Simulation summary

Compound & Symmetry & Case & Method & Remark & Result \\
\hline
amorphous HfO$_2$ surface bearing 6.7 OH groups per nm² & - & HfCl4 adsorbed on a full inhibitor layer of acetic acid (bound by AcOH + OH* → C2H3O2* + H2O; 6.7 per nm²), less one molecule per cell,, slab cell with a surface area of 1.19 nm² & r²SCAN+rVV10 & not checked against measurements; one patch of a glass that a learned potential made & molecular E$_{ads}$, negative for exothermic adsorption -1.65 eV \\
single bismuth atom adsorbed on a suspended GaSe monolayer & - & - & HSE06 hybrid DFT & not checked against measurements & E$_f$(q = 0), referenced to bulk Bi 2.26 eV \\
orthorhombic disilicon dinitride oxide (Si$_2$N$_2$O) & #36 & O$_\text{N}$-H$_\text{i}$ pair, charge -1, spin 1/2, about C1 symmetry, nucleus: Si with 1 O at 1.63 Å and 3 N at 1.73 Å, 4.99 Å from the atom with the most spin & DD-PBE0 on HSE06 geometries & this charge is never the stable one; the isotropic part lacks core polarization & isotropic hyperfine constant a(²⁹Si) -23.6 MHz; anisotropic part b of the silicon-29 hyperfine interaction (where A∥ = a + 2b) -1.29 MHz \\
gaseous Ni(PF3)3⁻ & - & doublet, anion of: tris(trifluorophosphine)nickel & ωB97X-D3(BJ) & - & Hirshfeld charge on Ni -0.35 e; Hirshfeld charge on each trifluorophosphine ligand -0.22 e; Ni Hirshfeld spin population 0.22; Hirshfeld spin population on each trifluorophosphine ligand 0.26 \\
H interstitial in amorphous Ga-Zn-O (Ga:Zn = 1:5) & - & E$_F$ at the CBM, referenced to ½H$_2$ & r2SCAN meta-GGA & a learned potential made the glass; not checked against measurements & std. dev. of formation energy over sites, q = +1 0.25 eV; formation energy standard deviation across sites (charge -1, -1 state restricted to the hydride) 0.29 eV \\
gaseous MgCp(NHMe) & - & name: (cyclopentadienyl)(methylamido)magnesium & binary-encounter-Bethe (BEB) theory on Hartree-Fock orbitals with an ωB97M-V threshold & not checked against measurements & 8 eV total electron ionisation (EI) cross-section 0.0898 Å²; 10 eV total electron ionisation (EI) cross-section 0.917 Å²; 12 eV total electron ionisation (EI) cross-section 2.11 Å²; 15 eV total electron ionisation (EI) cross-section 3.94 Å²; 20 eV total electron ionisation (EI) cross-section 7.92 Å²; 30 eV total electron ionisation (EI) cross-section 13.6 Å² \\
trigonal OTi$_6$ & #163 & geometry optimized at the r²SCAN level & LAK & - & ρλ along the a axis at constant λ 24.6 ×10⁻¹⁶ Ω m²; ρ₀λ product along c (constant mean free path approximation) 22.5 ×10⁻¹⁶ Ω m²; ρ×λ figure of merit (constant mean free path, from the isotropic average of the conductivity tensor) 23.8 ×10⁻¹⁶ Ω m² \\
single gas-phase pair of neutral Sr and Zr atoms & - & ΔE = E$_{pair}$ − ΣE_atom, lowest electronic state identified & scalar-relativistic r²SCAN & not checked against measurements & interaction energy at a separation of 0.7 Å 754.2 eV; interaction energy at a separation of 0.8 Å 478.3 eV; interaction energy at a separation of 0.9 Å 310.9 eV; interaction energy at a separation of 1 Å 204.2 eV \\
single Ag atom on suspended single-layer 1T-HfSe$_2$ with one V_Se in the top face & - & relaxed adsorption configuration, approached from below & r²SCAN+rVV10 & this method missed its lab check & h above the central plane of the sheet -3.01 Å \\
AlN(0001), with NH2 on three in four of the top Al atoms and NH3 on the rest, carrying the product of N-H* + RuO4 → N-RuO3(OH)* & - & reaction RuO3(OH)* + H2 → RuHO2(OH)2*, slab cell with a surface area of 1.00 nm² & HSE06-D3(BJ)//r²SCAN+rVV10 & not checked against measurements; the polar slab has an unscreened field; the reference surface relaxed to a lower form; the surface rearranged as it relaxed & TS energy relative to separated reactants 2.06 eV; maximum activation energy from any minimum along the reaction path 2.14 eV \\
gas-phase reaction Ti(C5Me5)(OMe)3 → Ti(C5Me5)H(OMe)2 + HCHO & - & - & PBE0-D3(BJ) & not checked against measurements & ΔrH(298 K) 220.7 kJ mol⁻¹; reaction entropy at 298 K and 1 bar 159 J/(mol K) \\
pseudomorphic Cu on Au(110) & - & - & r²SCAN+rVV10 & - & misfit strain ε$_m$ of the film, referenced to its own fcc (110) (tensile positive) 15.2 % \\